r²SCAN+rVV10 gives Ruddlesden-Popper Ca3Zr2O7 (stress-free) (remark: not checked against measurements) an energy relative to 2 perovskite CaZrO3 + 1 rock-salt CaO of 286.8 meV per formula unit.